Simulation summary

N2 O1 Ti1 Zr1 (Fmm2, #42)
functional: AM05
remark: doubtful: it includes the strain energy of another functional's geometry
energy of mixing ΔE_mix (reference states: Zr₂N₂O and Ti₂N₂O, both in space group I4/mmm): 25.24 meV/atom